DFT results

Ru(10-11) with subsurface interstitial S, areal sulfur concentration 1.5 nm⁻², lowest-energy configuration with the atom 2.15–4.3 Å below the surface; BEEF-vdW on rescaled rev-vdW-DF2 geometries (remark: the same calculation in rev-vdW-DF2 missed its lab check on pure metals; a host atom moved far off its site); absorption energy (S referenced to gas-phase H2S − H2, negative = exothermic): 2.58 eV; relative energy (on-surface sulfur taken as zero): 5.41 eV
interstitial Cl in the subsurface region of the N-terminated ε-TaN (10-11) surface, areal chlorine concentration 1.2 nm⁻², lowest-energy configuration with the atom 2.15–4.3 Å below the surface; BEEF-vdW on rescaled rev-vdW-DF2 geometries (remark: the same calculation in rev-vdW-DF2 missed its lab check on pure metals; metastable, as a structure with a displaced host atom lies lower); reaction energy for HCl(g) → Cl(absorbed) + ½ H2(g) (negative if exothermic): 7.47 eV; relative energy (on-surface chlorine taken as zero): 9.84 eV
interstitial Cl in the subsurface of Sc-terminated ScSi(010), lattice axes ordered c < a < b, 1.7 Cl/nm², most favourable site in the 2.15–4.3 Å subsurface region; BEEF-vdW on rescaled rev-vdW-DF2 geometries (remark: the same calculation in rev-vdW-DF2 missed its lab check on pure metals; metastable, as a structure with a displaced host atom lies over 1 eV lower); reaction energy for HCl(g) → Cl(absorbed) + ½ H2(g) (negative if exothermic): 2.15 eV; relative energy (on-surface chlorine taken as zero): 4.56 eV
Rh(110) with subsurface interstitial F, areal fluorine concentration 1.6 nm⁻², lowest-energy configuration with the atom 2.15–4.3 Å below the surface; r2SCAN+rVV10 on rescaled rev-vdW-DF2 geometries (remark: the same calculation in rev-vdW-DF2 missed its lab check on pure metals); reaction energy for HF(g) → F(absorbed) + ½ H2(g) (negative if exothermic): 5.12 eV; relative energy (on-surface fluorine taken as zero): 5.49 eV
tetragonal MoSi2(110) (Mo/Si-terminated) with H in a subsurface interstitial site, areal hydrogen concentration 1.9 nm⁻², lowest-energy configuration with the atom 2.15–4.3 Å below the surface; BEEF-vdW on rescaled rev-vdW-DF2 geometries (remark: the same calculation in rev-vdW-DF2 missed its lab check on pure metals); absorption energy of H relative to ½ H2(g) (negative = exothermic): 1.19 eV; relative energy (on-surface hydrogen taken as zero): 1.31 eV
Al-terminated γ-TiAl(110) with subsurface interstitial S, indices of the four-atom cell, 1.5 S atoms/nm², most stable site up to 2.15 Å deep; rev-vdW-DF2 (remark: this method missed its lab check on pure metals; metastable, as a structure with a displaced host atom lies lower); absorption energy (S referenced to gas-phase H2S − H2, negative = exothermic): -0.11 eV; relative energy (on-surface sulfur taken as zero): 2.19 eV
Al(111) with subsurface interstitial H, areal hydrogen concentration 2.0 nm⁻², lowest-energy configuration with the atom 2.15–4.3 Å below the surface; RPBE on rescaled rev-vdW-DF2 geometries; absorption energy of H relative to ½ H2(g) (negative = exothermic): 0.76 eV
subsurface interstitial H under the Mo(100) surface, 1.3 H atoms/nm², most stable site up to 2.15 Å deep; r2SCAN+rVV10 on rescaled rev-vdW-DF2 geometries (remark: the same calculation in rev-vdW-DF2 missed its lab check on pure metals); absorption energy of H relative to ½ H2(g) (negative = exothermic): 0.43 eV; relative energy (on-surface hydrogen taken as zero): 1.27 eV
interstitial F in the subsurface of Si/Ti-terminated Ti5Si3(0001), areal fluorine concentration 2.1 nm⁻², lowest-energy configuration with the atom 2.15–4.3 Å below the surface; r2SCAN+rVV10 on rescaled rev-vdW-DF2 geometries (remark: the same calculation in rev-vdW-DF2 missed its lab check on pure metals; the slab may have a lower magnetic state); reaction energy for HF(g) → F(absorbed) + ½ H2(g) (negative if exothermic): -1.66 eV
Cu(110) with subsurface interstitial N, 1.8 N atoms/nm², lowest-energy site within 2.15 Å below the surface; RPBE on rescaled rev-vdW-DF2 geometries (remark: the same calculation in rev-vdW-DF2 missed its lab check on pure metals; a host atom moved far off its site); nitrogen absorption energy (gas reference: NH3 minus 3/2 H2, negative for exothermic uptake): 2.81 eV; relative energy (on-surface nitrogen taken as zero): 0.58 eV
interstitial N in the subsurface of Al-terminated Al3Ti(110), areal nitrogen concentration 1.4 nm⁻², lowest-energy configuration with the atom 2.15–5 Å below the surface; rev-vdW-DF2 (remark: this method missed its lab check on pure metals); nitrogen absorption energy (gas reference: NH3 minus 3/2 H2, negative for exothermic uptake): -0.26 eV; relative energy (on-surface nitrogen taken as zero): 0.28 eV
interstitial O in the subsurface of Si-terminated ZrSi2(021), lattice axes ordered c < a < b, 1.6 O/nm², most favourable site in the 2.58–5.16 Å subsurface region; RPBE on rescaled rev-vdW-DF2 geometries (remark: the same calculation in rev-vdW-DF2 missed its lab check on pure metals); absorption energy (O referenced to gas-phase H2O − H2, negative = exothermic): 1.25 eV; relative energy (on-surface oxygen taken as zero): 2.33 eV